Q: What does DFT-HSE06 give for orthorhombic Ra2Ba2O(O2)3 [Pmma]?
A: The calculated minimum direct band gap is 3.33 eV and the mass per unit volume is 6.82 g cm⁻³.

Task: estimate the r2SCANh result for tetragonal potassium lithium manganese oxide K2Li3MnO4 [I41/acd].
Answer: ΔE_f -1.87 eV/atom

Task: estimate the DFT-r2SCAN result for Ca2SeS [P-6m2].
Answer: atomic volume 24.9 Å³ per atom

Q: What does r2SCAN+rVV10 give for the (031) surface plane of orthorhombic intermetallic Gd3Ir [Pnma]?
A: The E_surf is 1.13 J m⁻².

Task: estimate the a learned potential, on slabs that it relaxed and DFT didn't result for orthorhombic niobium vanadium oxide Nb7VO20 [Immm].
Answer: ⟨γ⟩_Wulff (MLIP-relaxed slabs, not DFT-relaxed) 0.86 J m⁻², percentage area of the dominant form in the equilibrium habit, from slabs optimised with a machine-learned interatomic potential and not DFT 70 %, flatness of the Wulff polyhedron based on surface slabs relaxed only with a machine-learned force field 1.03, equilibrium morphology elongation (slabs optimised with an ML potential, not with DFT) 1.56 and sphericity Ψ of the Wulff construction from slabs optimized with a machine-learned interatomic potential and not with DFT 0.84

Task: estimate the DFT-r2SCAN result for the (010) surface plane of orthorhombic ordered BeGe0.5Si0.5N2 [Pmc21].
Answer: valence band maximum below the vacuum level 6.48 eV

Task: estimate the DFT-r2SCAN result for the (0001) surface of CaAl3 [P63/mmc].
Answer: E_surf 0.88 J m⁻²

Task: estimate the r2SCAN+rVV10 result for Ca4Mg2RuO4 [I4/mmm] (remark: the magnetic order is undecided).
Answer: maximum magnetic moment on an individual atom 0.23 μ_B, spontaneous magnetization 0.01 T, absolute value of the spin polarization at E_F 29 % and energy change from FM to the most stable non-FM ordering 0.0 meV per magnetic atom

Task: estimate the DFT-r2SCAN result for tetragonal scandium ruthenium sulfide Sc5RuS4 [I4/m].
Answer: G 48 GPa and Young's modulus E 121 GPa

Task: estimate the r2SCAN+rVV10 result for rhombohedral GaTe (gallium(II) telluride) [R3m].
Answer: calculated band gap 0.60 eV
In the lab, GaTe (layered, C2/m) shows a band gap of 1.8 eV (0 K).

Q: What does DFT-HSE06 give for monoclinic Zn23Cr7TiSnN32 [Cm]?
A: The ΔE_f is -0.05 eV/atom.

Task: estimate the HSEsol result for cubic La2BeGeO6 [Fm-3m].
Answer: ΔE_f -2.92 eV/atom

Task: estimate the DFT-r2SCAN result for BaCu2O4 [P4/mnc].
Answer: atomic volume 15.8 Å³ per atom

Task: estimate the DFT-r2SCAN result for a neutral nickel-site vacancy in tetragonal intermetallic Ta3Ni4Pt2 [I4/mmm].
Answer: total magnetic moment difference (cell with one vacancy minus perfect cell) 0.00 μ_B

Task: estimate the r2SCAN+U+rVV10 result for the (001) surface plane of monoclinic titanium tin fluoride TiSnF8 [P21].
Answer: E_surf 0.11 J m⁻²

Q: What does r2SCAN+rVV10 give for TbYB4 [P6/mmm]?
A: The mass per unit volume is 6.62 g cm⁻³, the energy relative to competing phases is 1 meV/atom and the DOS at the Fermi level is 0.29 per eV per atom.